Calculations on the (10-10) surface of WAl5 [P6322] (12.8 Å film) with r²SCAN yield a vacuum work function of 4.15 eV.